Calculated properties

compound & symmetry & method & mean bond length between the Na site and its 2 nearest neighbours [Å] \\
\hline
HgNa$_{2}$SSe$_{3}$Si & Cm & r²SCAN & 2.858 \\
Cd$_{2}$Na$_{2}$SSe$_{2}$ & C2/m & r²SCAN & 2.847 \\
NaO$_{2}$Y & C2/m & r²SCAN & 2.519 \\